Simulation summary

Within r2SCAN, an O atom (bonded to 2 In and 2 Zn; 3.69 Å from the defect) at an O vacancy (charge +2; the missing O was bonded to 1 In, 2 Ga and 1 Zn; nearest metals Zn at 2.2 Å, Ga at 2.3 Å, Ga at 2.4 Å, In at 2.5 Å and Zn at 3.4 Å) in a-In–Ga–Zn–O with cation ratio In:Ga:Zn = 3:1:2 (remark: such values missed their lab check; a learned potential made the glass) is found to have a C_Q (e²qQ/h) of ¹⁷O of -2.94 MHz and a η (EFG) of 0.80.
Within RPBE//rev-vdW-DF2, Rh(CH2CHCH2)3 adsorbed on Rh(111) precovered with 5.1 H per nm² (1.57 nm² cell) (remark: the same calculation in rev-vdW-DF2 missed its lab check on clean surfaces; it may split as it lands) is found to have an adsorption energy difference from the bare surface (positive if weaker) of 0.12 eV.
Within rev-vdW-DF2, an ordered monolayer of the amine C10H6F17N (R-NH2 → RNH2*, R = 1H,1H,2H,2H-perfluorodecyl) on bare CoSi2(111), ending in a Si-Co-Si trilayer (molecules packed at 2.73 per nm², 1 to a cell) (remark: this kind of calculation missed its lab check) is found to have an adlayer thickness from the outermost atom of the uncoated surface to that of the adsorbates, disregarding hydrogen of 11.5 Å.
a Si vacancy plus added H near the amorphous SiO2/amorphous InGaZnO4 interface (within non-crystalline SiO2, 1.8 Å from interface no. 1) was studied in r2SCAN (remark: one site in one model; the defect moves or rebonds away from this site; includes a wider rearrangement of the stack; an unsure charge correction; the passivant doesn't stay bonded at the defect; not checked against measurements), where its binding energy Eb referenced to an isolated H atom, positive for a bound state, with the defect charge unchanged at -3 equals 5.89 eV.
Within optB88-vdW on rev-vdW-DF2 geometries, an ordered monolayer of the thiol C7H8S (R-SH → RS* + ½ H2, R = benzyl) on Al(111) (clean surface) (molecules packed at 4.15 per nm², 2 to a cell) (remark: this kind of calculation missed its lab check; such changes were mostly too negative; noisy by about 0.05 eV; a thicker slab binds a little more weakly) is found to have a work function shift relative to the uncoated surface of -0.70 eV.
H interstitial near the interface of a-SiO2 and the (010) face of β-phase Ga2O3 (5.3 Å into the β-Ga2O3 from interface 2, bonded to 1 O at charge +1, bonded to 1 O at charge -1) was studied in HISS (remark: one site in one model; the H stays a proton, with its electrons on the stack's own atoms; the same calculation in HSE06 missed its lab check), where its Fermi-level position of the +1/-1 charge-state crossover above the β-Ga2O3 VBM equals 4.91 eV.
gaseous IrCp(OH2) (name: aqua(cyclopentadienyl)iridium) was studied in CCSD(T)//ωB97X-D3(BJ) (remark: not checked against measurements; a ground state's spin is unsure), where its vertical ionization potential equals 5.86 eV, its AIE equals 5.67 eV, its vertical electron affinity equals 0.33 eV and its EA (adiabatic, anion made up of loosely associated fragments) equals 0.80 eV.
Pt at an Ta site in a-TaN (average over sites) was studied in PBEsol on r²SCAN geometries (remark: not checked against measurements; a learned potential made the glass; some hops don't start from their lowest state; only 2 sites gave a value; sites were chosen for an easy hop of the host's atom), where its defect-pair binding energy with a neighbouring V_Ta (positive: attractive, negative: repulsive) equals -0.04 eV.
the reaction Ru(cymene)(chd)* → Ru(cyclo[C(CH(CH2)(CH3))CHCHC(CH3)CHCH])(chd)* + H* on Ru(10-15) precovered with 5.9 NH per nm² (1.69 nm² cell, chd: 1,3-cyclohexadiene, cymene: p-cymene) was studied in rev-vdW-DF2 (remark: this method missed its lab check on clean surfaces' barriers; the layer rearranges into a higher form than its reference, and a lower one may exist; an adsorbate's ring lies on the surface, and has nearly left its metal; an adsorbed state may be short-lived; the search may have missed a lower arrangement of the layer; a lower path, on which other bonds change too, may exist), where its forward barrier Ea,fwd, referenced to the adsorbed reactant equals 0.95 eV.
Within r²SCAN with HSE06 band edges, a Re dopant on a B site in monoclinic Al7BN8 (Cm) (alloy with an ordered atomic arrangement) (remark: spin-orbit coupling matters here, and is left out; less sure for a partly filled d or f shell; the host's gap may be too narrow) is found to have an E(2+/+) - E_VBM of 2.20 eV, an E_CBM - E(2+/+) of 2.88 eV, an E(+/0) - E_VBM of 2.98 eV, an E_CBM - E(+/0) of 2.10 eV, an E(0/-) - E_VBM of 4.07 eV and an E_CBM - E(0/-) of 1.02 eV.
An In atom (with a share of the trapped electrons; neighbours O at 2.12, 2.16, 2.30 and 2.32 Å; nearest metal Ga at 2.66 Å; 1.63 Å from the defect) at an O vacancy holding one H (charge -1; as H on metal; the missing O was bonded to 1 In, 1 Ga and 2 Zn; nearest metals In at 1.6 Å, Ga at 1.6 Å, Zn at 2.5 Å, Ga at 2.9 Å and Zn at 2.9 Å) in a-In–Ga–Zn–O with cation ratio In:Ga:Zn = 1:1:2 was studied in LAK on r²SCAN geometries (remark: such values missed their lab check, which had only other elements; a learned potential made the glass; metals trap two of the electrons, and in HSE06 such forms are almost never as stable as charge +1; the sign means little, as η is near 1), where its ¹¹⁵In nuclear quadrupole coupling constant (C_Q) equals 205 MHz and its η (EFG) equals 0.93.
Migration of the Pt interstitial in theta-Al2O3 (path: the lowest for long-range travel along one line, charge 0) was studied in r2SCAN (remark: not checked against measurements), where its lowest principal value of the elastic dipole difference, saddle point minus orientation-averaged ground state (positive = expansive) equals -2.1 eV, its intermediate principal component of the activation elastic dipole, saddle point minus orientation-averaged ground state (positive if it expands the crystal) equals 0.5 eV and its ΔP_max, largest principal elastic dipole of the transition state after subtracting the orientation-averaged ground-state dipole (positive for dilatation of the crystal) equals 9.4 eV.
Within PW6B95-D3(BJ)//ωB97X-D3(BJ), SiH2ClOCH3 + CH3OH → SiH2(OCH3)2 + HCl (gas-phase protonolysis) (remark: the same calculation in ωB97M-V missed its lab check on activation energies; part of the path wasn't followed, so the barrier may be higher) is found to have a H(TS) − H(separated reactants) at 298 K on the singlet (S = 0) surface of 44.2 kJ/mol.
the reaction PF* → F* + P* on Mo/Si-terminated tetragonal MoSi2(110) was studied in harmonic transition-state theory on rev-vdW-DF2 (remark: this method missed its lab check on barriers; the saddle is mainly another motion than the bond's breaking), where its log10(kf/s⁻¹) at 200 °C equals 10.4, its log10(kf/s⁻¹) at 300 °C equals 10.8, its log10(kf/s⁻¹) at 400 °C equals 11.0 and its log10 of the reverse rate constant in s⁻¹ at 300 °C, per site at unit coverages equals -0.8.
Within DD-RSH-CAM, a P dopant on a S site in triclinic Ge4SeS3 (P-1) (ordered compound, not a random alloy, Wyckoff site 2i, 3 × Ge at d_avg = 2.44 Å) is found to have a nearest-neighbour P–Ge distance, charge state 0 of 2.42 Å, an off-center displacement of P (charge state 0) of 0.15 Å, a nearest-neighbour P–Ge distance, charge state -1 of 2.44 Å and an off-center displacement of P (charge state -1) of 0.15 Å.
Within r2SCAN, a Zn atom (bonded to 4 O; 2.29 Å from the defect) at interstitial H (charge -1; as H on metal; nearest metals In at 1.9 Å, In at 1.9 Å, Zn at 2.3 Å, In at 2.7 Å and Ga at 3.3 Å) in a-In–Ga–Zn–O with cation ratio In:Ga:Zn = 3:2:1 (remark: not checked against measurements; a learned potential made the glass; usually not the lowest form at this charge; without the cell's charged background, about 0.2 eV higher per unit of positive charge; with the core hole its sign may differ) is found to have an initial-state ΔBE(Zn 1s) vs. the Zn mean in the defect-free film of 0.40 eV and a ΔEB(Zn 1s, initial state) with respect to the same site in the defect-free cell of 0.09 eV.
the surface reaction RuCl2(CO)3(a) → RuCl2(CO)2(a) + CO(a) on Al-terminated RuAl(100) with H preadsorbed at 13.0 atoms nm⁻² (periodic surface cell of 1.07 square nanometres) was studied in harmonic transition-state theory on rev-vdW-DF2 (remark: this method missed its lab check on clean surfaces' barriers; the layer rearranges into a higher form than its reference, and a lower one may exist; it may split as it lands; the barrier may be too high, as the path starts above the reactants' lowest state; may be too fast, as any rise to the separated fragments isn't counted), where its log10(kf/s⁻¹) at 200 °C equals 6.2, its log10(kf/s⁻¹) at 300 °C equals 7.5 and its log10(kf/s⁻¹) at 400 °C equals 8.4.
Within rev-vdW-DF2//r²SCAN+rVV10, MoCl5 adsorbed on fluorinated monoclinic HfO2(001), with 7.6 bridging F per nm² (coverage 0.95 per nm², intact) (remark: not checked against measurements; one of several forms of this termination; the surface is metastable, as it has a lower form) is found to have an energy of adsorption, negative when adsorption is favorable of -1.32 eV.
A Rh dopant on a Ga site in beta-Ga2O3 (C2/m) (charge +1, spin 1/2, on the Ga site with 6 O at a mean 2.00 Å, about Cs symmetry, nucleus: O with 3 Ga at 1.90 to 2.13 Å and 1 Rh at 1.98 Å, 1.98 Å from the atom with the most spin) was studied in HSE06, where its principal component of A(¹⁷O) with the smallest absolute value equals 2.42 MHz, its ¹⁷O A-tensor eigenvalue of intermediate magnitude equals 5.83 MHz, its ¹⁷O A-tensor eigenvalue of largest magnitude equals -12.1 MHz and its core-polarisation term of the isotropic ¹⁷O HFCC equals 2.07 MHz.
Pd on Zn's site in wurtzite ZnO (P63mc) (charge +1, spin 3/2, about C3v symmetry, nucleus: Zn with 4 O at 1.96 to 2.01 Å, 3.29 Å from the atom with the most spin, mean of 3 alike) was studied in r²SCAN on HSE06 geometries (remark: the isotropic part lacks core polarization), where its isotropic part of the zinc-67 hyperfine coupling equals -1.79 MHz and its axial hyperfine parameter b(⁶⁷Zn) (where A∥ = a + 2b) equals -0.32 MHz.
A C atom (in C4H10GaO3; bonded to 2 H, C and Ga) of the adsorbed product of the step O-GaEt2* + O3 → O-GaEt(OOOEt)* (earlier: GaEt3 binds at O-H and loses Et as C2H6) on α-cristobalite SiO2 (101) with silanol number αOH = 4.9 nm⁻² (single silanols) (areal coverage of 0.61 per square nanometer) was studied in r²SCAN on r²SCAN+rVV10 geometries (remark: the product may have lower forms), where its Bader charge on C in the ground state equals -0.34 e, its Bader atomic charge q(C) in the core-hole final state, hole charge counted equals -1.17 e and its adsorbate Bader electron gain in the core-hole state (overstates charge transfer) equals 0.14.
Within r2SCAN, Zr segregant at the N-terminated Ru(0001)/TiN(111) coincidence interface (substituting on the most open Ru site, one solute atom per 1.01 nm², matched at 16:13 surface cells, rotated by 13.9°, TiN strained by 0.3% and 0.3%) (remark: not checked against measurements; an idealized interface, with no sites tried inside the TiN) is found to have a solute binding energy relative to a substitutional site in bulk Ru, negative if bound of -0.19 eV.
Cl_O in amorphous In-Ga oxide (In:Ga = 1:1) (average over sites) was studied in HSE06 (relaxed in HSE06) (remark: a learned potential made the glass; not checked against measurements; a lower hop is often missed; one hop doesn't show how mobile it is), where its minimum migration barrier for a single Cl hop in the +1 charge state equals 1.90 eV.
a short-circuited metal/insulator/metal stack of monoclinic P21/c Hf0.5Zr0.5O2(001) with Ta-terminated TaN(111) contacts on both sides (8 cation planes thick, ordered alloy, clamped to the polar phase's lattice, twofold axis a along the polar phase's long axis, rock-salt TaN strained to fit the film, abrupt single-domain model) was studied in PBEsol with a finer k-mesh on r²SCAN+rVV10 geometries (remark: the same calculation in HSE06 missed its lab check; a band edge may be pinned at the Fermi level), where its electron injection barrier (average of top and bottom contacts) equals 0.30 eV and its hole injection barrier averaged over the top and bottom electrodes equals 3.50 eV.